According to DD-PBE0 on HSE06 geometries, an Y dopant on a Sn site in rutile SnO2 [P42/mnm, No. 136] (charge +1, spin 1, about C2v symmetry, nucleus: O with 2 Sn at 2.04 Å and 1 Y at 2.18 Å, 3.01 Å from the atom with the most spin, mean of 2 alike) (remark: the sign means little, as η is near 1) has a ¹⁷O CQ of 4.68 MHz.
According to PBEsol, planar-constrained hexagonal h-AlN with 8.33% of the cations replaced by Ga and 8.33% by Gd (stress-free, one quasi-random Al40Ga4Gd4N48 cell) (remark: not checked against measurements) has an energy above the wurtzite phase of 223.6 meV per formula unit.
According to HSE06 ΔSCF, a C atom (bonded to 4 Si at 1.87 to 1.89 Å; 4.9 Å from the defect's centre; 3.9 Å into the 4H-SiC from the interface at the Si face (0001) of 4H-SiC) at interstitial H (charge -1; 7.0 Å into the 4H-SiC from the interface at the C face (000-1) of 4H-SiC) in a stack of polar-face SiO2/4H-SiC interface model 3 (remark: atoms' shifts narrowly missed their lab check; one small model of the interface) has a C 1s core-level shift relative to the mean binding energy inside defect-free 4H-SiC of -0.41 eV.
According to LAK on r2SCAN geometries, a Ga atom (neighbours O at 1.83, 1.85 and 1.86 Å; H at 1.64 Å; nearest metal In at 3.17 Å; 1.64 Å from the defect) at an O vacancy holding one H (charge -1; as H on metal; the missing O was bonded to 1 In and 2 Ga; nearest metals Ga at 1.7 Å, In at 2.0 Å, Ga at 3.0 Å, Ga at 3.5 Å and Ga at 3.5 Å) in non-crystalline In-Ga oxide of metal composition In:Ga = 1:1 (remark: such values missed their lab check; a learned potential made the glass; it may ionize in a larger cell; metals trap two of the electrons, and in HSE06 such forms are almost never as stable as charge +1; includes a lasting rearrangement of the glass) has a nuclear quadrupole coupling constant C_Q of ⁷¹Ga of 13.4 MHz and an electric field gradient asymmetry parameter of 0.50.
According to RPBE//rev-vdW-DF2, CO2/HfSi(210) (Si termination, lattice parameters b < c < a) (remark: the same calculation in rev-vdW-DF2 missed its lab check on binding energies) has a harmonic-oscillator adsorption free energy at 10 Pa, 200 °C of 0.60 eV, a harmonic-oscillator adsorption free energy at 10 Pa, 300 °C of 0.84 eV and a harmonic-oscillator adsorption free energy at 10 Pa, 400 °C of 1.09 eV.
According to HSE06 ΔSCF on r2SCAN+rVV10 geometries, an N atom (in H3N2; bonded to 2 H and N, and to Al of the surface; donating an H bond to N) of the adsorbed product of the step N2H4 → NHNH2* + H* (N2H4 dissociates at a bond to H) on clean (10-10)-oriented AlN surface (coverage 1.08 per nm²) (remark: its lab check passed, but had no case like this; the product may have lower forms) has a N 1s binding energy (referenced to the vacuum level of the adsorbate-free surface, calibrated to one measured line) of 405.75 eV and a N 1s core-level shift with respect to the substrate line of 4.63 eV.
At the binary-encounter-Bethe (BEB) theory on G0W0 levels//ωB97X-D3(BJ) level, gaseous Mo(N2) (name: (dinitrogen)molybdenum) (remark: not checked against measurements) shows a σ_ion (total, electron impact, 8 eV) of 0.251 Å², a σ_ion (total, electron impact, 10 eV) of 1.49 Å², a σ_ion (total, electron impact, 12 eV) of 2.68 Å², a σ_ion (total, electron impact, 15 eV) of 4.08 Å², a σ_ion (total, electron impact, 20 eV) of 5.93 Å² and a σ_ion (total, electron impact, 30 eV) of 8.27 Å².
According to PBEsol, the band of the C-H stretch of CH2 bonded to C and Ga (the lower in wavenumber of 2 such; one mode per cell) at the reacting site after the step O-H* + GaEt3 → O-GaEt2* + C2H6 on HfO2(-111) (monoclinic, hydroxylated, terminal OH 2.3/nm², bridging OH 2.3/nm²) (1.3 nm² cell) (remark: such values missed their lab check in r2SCAN+rVV10; the product may have lower forms) has a wave number (harmonic) of 2876 cm-1.
According to harmonic transition-state theory on rev-vdW-DF2, the reaction Rh(hfac)(CO)2* → Rh(CO)2* + hfac* on Rh(111) precovered with 7.6 O per nm² (1.57 nm² cell, hfac: hexafluoroacetylacetonate) (remark: this method missed its lab check on clean surfaces' barriers; the layer rearranges into a higher form than its reference, and a lower one may exist; the layer has a lower arrangement that the search missed; the barrier may be too high, as the path starts above the reactants' lowest state; the search may have missed a lower arrangement of the layer; may be too fast, as any rise to the separated fragments isn't counted) has a log10 of the rate constant of the forward reaction in s⁻¹ at 200 °C of -13.8, a log10 of the rate constant of the forward reaction in s⁻¹ at 300 °C of -9.1 and a log10 of the rate constant of the forward reaction in s⁻¹ at 400 °C of -5.8.
According to PBEsol, Zn0.67Mg0.33O in the flat-layer P6_3/mmc-type hexagonal structure (planarity imposed), cation sites 12.5% occupied by Sc and 6.25% vacant for charge neutrality (stress-free, one quasi-random Zn23Mg16Sc6O48 cell) (remark: not checked against measurements) has an energy above the wurtzite phase of -6.2 meV per formula unit.
According to HSE06 on r2SCAN geometries, an O atom (bonded to 3 In and 1 Ga; 2.81 Å from the defect) at an O vacancy (charge +2; the missing O was bonded to 2 In and 1 Ga; nearest metals Ga at 2.1 Å, In at 2.4 Å, In at 2.4 Å, In at 3.5 Å and Ga at 3.7 Å) in amorphous In-Ga-Zn oxide (In:Ga:Zn = 3:2:1) (remark: such values missed their lab check; a learned potential made the glass; the sign means little, as η is near 1) has a NQCC C_Q for ¹⁷O of 2.50 MHz.
At the HSE06 on r2SCAN+rVV10 geometries level, Na+Ga co-substituted ZnO in the zinc blende structure (cation site fractions: Na 16.7%, Ga 16.7%) (stress-free, one quasi-random Zn32Na8Ga8O48 cell) (remark: this method missed its lab check) shows a calculated VBM–CBM gap (counting any defect levels) of 2.28 eV.